TiCl₄/GaSb(110) adsorption system with a bare substrate, coverage 0.63 per nm², intact / rev-vdW-DF2//r2SCAN+rVV10 (remark: the same calculation in r2SCAN+rVV10 missed its lab check) / adsorption energy, negative when adsorption is favourable: -0.67 eV